Compound	Symmetry	Functional	Remark	ΔH_f [eV/atom]
tetragonal lutetium hafnium niobium oxide (LuHf2NbO8)	No. 119	BLYP	doubtful: it includes the strain energy of another functional's geometry	-3.2
cubic tungsten silicide (WSi)	No. 198	MS2	doubtful: it includes the strain energy of another functional's geometry	-0.1